DFT results

| Formula | Method | Remark | Thermochemical threshold at 0 K [eV] |
|---|---|---|---|
| gas-phase dissociative electron attachment e⁻ + SiH(NEt2)2 → SiH(NEt2)⁻ + NEt2 | PBE0-D3(BJ)//ωB97X-D3(BJ) | not checked against measurements | 2.01 |